Calculated properties

We ran MACE-MPA-0 (machine-learned potential) on Sc$_{2}$Pd$_{3}$Al$_{3}$ in P$\bar{4}$m2, no. 115 and found that its frequency of the lowest Γ-point optical mode (negative values denote imaginary frequencies) is 62.99 cm-1.